First-principles data

- bare Mo(110) slab, surface Mo atom (bonded to 10 Mo, and to Si of the adsorbate; level with the adsorbate-free surface's top heavy atom) beside reacted SiMe3Cl (split into C3H9Si (on Mo) and Cl (on Mo)), adsorption density 0.89 nm⁻²: PBEsol ΔSCF on r2SCAN+rVV10 geometries (remark: its lab check passed, but had no case like this; other products may be lower) core-level Mo 3d5/2 binding energy (from the Fermi level, calibrated to one measured line) 227.62 eV, core-level Mo 3d5/2 binding-energy shift (relative to the substrate's own line) -0.28 eV